First-principles data

Calculations on an O atom (bonded to 2 Ga and 2 Zn; 3.72 Å from the defect) at interstitial H (charge +1; as a hydroxyl; nearest metals Ga at 2.4 Å, Ga at 2.4 Å, Ga at 2.4 Å, Ga at 2.5 Å and Ga at 2.9 Å) in amorphous gallium zinc oxide with an atomic Ga:Zn ratio of 5:1 with r2SCAN meta-GGA (remark: such values missed their lab check; a learned potential made the glass) yield a ¹⁷O NMR quadrupolar coupling parameter C_Q of -2.90 MHz and a quadrupole asymmetry parameter η of 0.34. With LAK on r2SCAN geometries, we obtain for an O atom (bonded to 1 In, 1 Ga and 1 Zn at 1.84 to 2.00 Å) in amorphous In-Ga-Zn oxide (In:Ga:Zn = 1:4:1) (defect-free, quenched sample 6) (remark: such values missed their lab check; a learned potential made the glass) a ¹⁷O NMR quadrupolar coupling parameter C_Q of 4.98 MHz. With LAK on r2SCAN geometries, we obtain for an O atom (bonded to 1 Ga and 3 Zn at 1.85 to 2.04 Å) in amorphous gallium zinc oxide with an atomic Ga:Zn ratio of 1:1 (pristine, quenched model 6) (remark: such values missed their lab check; a learned potential made the glass) a ¹⁷O NMR quadrupolar coupling parameter C_Q of -1.71 MHz. With r2SCAN meta-GGA, we obtain for an O atom (bonded to 3 In and 1 Ga; 3.71 Å from the defect) at interstitial H (charge -1; as a hydroxyl; nearest metals Ga at 2.3 Å, Ga at 2.5 Å, In at 2.5 Å, Ga at 2.9 Å and In at 3.0 Å) in amorphous indium gallium oxide with an atomic In:Ga ratio of 1:2 (remark: such values missed their lab check; a learned potential made the glass; metals trap two of the electrons, and in HSE06 such forms are almost never as stable as charge +1; includes a lasting rearrangement of the glass) a ¹⁷O NMR quadrupolar coupling parameter C_Q of -1.55 MHz and a quadrupole asymmetry parameter η of 0.65. With r2SCAN with semicore states, we obtain for an O atom (bonded to 3 In and 1 Ga at 1.92 to 2.24 Å) in amorphous indium gallium oxide with an atomic In:Ga ratio of 2:1 (pristine, quenched model 3) (remark: such values missed their lab check; a learned potential made the glass) a ¹⁷O NMR quadrupolar coupling parameter C_Q of 2.01 MHz.